NbMo3N4 [P-6m2] (under biaxial strain of +1% in the (0001) plane) was studied in PET-OMat-S (machine-learned potential), where its energy relative to the unstrained cell equals 3.692 meV/atom and its mean in-plane stress, positive in tension equals 5.581 GPa. Within PBE, zinc-blende CdSe [F-43m] (uniaxial [110] strain of +1%) is found to have an energy relative to the unstrained cell of 0.386 meV/atom and a uniaxial stress, positive in tension of 0.414 GPa.